Within r2SCAN, NaFe₄Au₃O₁₂ (space group #9) is found to have a total magnetic moment per atom of 0.00 μ_B/atom.
AcCoO3 (space group Imma) was studied in r²SCAN+U, where its total magnetic moment per atom equals 0.40 μ_B/atom.
cubic SrZrO3 (space group Pm-3m) was studied in HSE06, where its total magnetic moment per atom equals 0.00 μ_B/atom.
Within PBEsol, LiSnS₂ (space group #227) is found to have a total magnetic moment per atom of 0.00 μ_B/atom.
MnVOF₃ (space group #38) was studied in r²SCAN+rVV10, where its total magnetic moment per atom equals 0.50 μ_B/atom.
Within LDA, NaLiSi2 (space group C2/c) is found to have a total magnetic moment per atom of 0.00 μ_B/atom.
Within r²SCAN+rVV10, Rb₂AgPdI₆ (space group #14) is found to have a total magnetic moment per atom of 0.00 μ_B/atom.
Within PBE, hexagonal MnNiGa is found to have a total magnetic moment per atom of 1.09 μ_B/atom.